First-principles data

Compound & Symmetry & System & Theory & Remark & Result & experiment \\
\hline
hexagonal YIr$_{3}$B$_{2}$ & P6/mmm, no. 191 & $\mathrm{S_{B}}$ center, 1 in 12 & GGA-PBEsol & - & density of states within about 0.4 eV of the Fermi level 0.339 states/eV per atom & - \\
Ba2ThCu2Se5 & C2/m & - & r²SCAN & - & volume 26.9 Å³/atom & - \\
monoclinic Ti$_{2}$Nb$_{4}$Ni$_{9}$ & Cm, no. 8 & - & r²SCAN & - & density of states within about 0.4 eV of the Fermi level 0.902 states/eV per atom & - \\
hexagonal CsRbY$_{2}$Se$_{4}$(11-20) surface & P-6m2, no. 187 & 6.3 Å film & N12-SX & - & theoretical band gap 2.50 eV & - \\
rhombohedral Cd$_{2}$Zn$_{3}$S$_{2}$Se$_{3}$(11-20) surface & R3m, no. 160 & 6.0 Å film & LDA & - & theoretical smallest direct gap 1.715 eV & - \\
orthorhombic YAlN$_{2}$(100) surface & Pna2$_{1}$, no. 33 & 11.9 Å film & r²SCAN & - & electron affinity 1.47 eV & - \\
rhombohedral ScAsO$_{3}$ & R3m, no. 160 & - & GGA-PBEsol & - & mean electron effective mass 1.07 m_e & - \\
TaSn2Se6 & C2/m & sheet, 1 layer & rVV10 & - & work function 5.44 eV & - \\
trigonal Hf$_{2}$TiSSe$_{5}$ & P3m1, no. 156 & neutral $\mathrm{v_{S}}$ center, 36-atom cell, from the pure elements & HSE06+D3(BJ) & doubtful: it includes the strain energy of another functional's geometry & formation energy 5.07 eV & - \\
orthorhombic TiSi(010) surface & Cmcm, no. 63 & 18.6 Å film & HSE12s & doubtful: it includes the strain energy of another functional's geometry & surface energy 2.13 J/m2 & - \\
trigonal Hf$_{3}$Zr$_{3}$NiSb$_{2}$ & P31m, no. 157 & neutral $\mathrm{v_{Zr}}$ center, 27-atom cell, from the pure elements & SOGGA & doubtful: it includes the strain energy of another functional's geometry & formation energy 3.46 eV & - \\
tetragonal GeTe$_{2}$(110) surface & I-42d, no. 122 & 6.2 Å film & HSE12 & - & theoretical band gap 0.00 eV & GeTe2 (phase not stated): optical gap = 0.81 eV (film, annealed at 120 °C, partly crystallised, Tauc plot) \\